First-principles data

crystal  system  functional  remark  segregation energy from a substitutional site in bulk CoSi2 (negative if bound) (most stable site) [eV]
As substituting for Si at the symmetric Σ3 [1-10] tilt grain boundary with (112) boundary plane in fluorite CoSi2  solute coverage of one atom per 1.04 nm²  r2SCAN  not checked against measurements  -0.18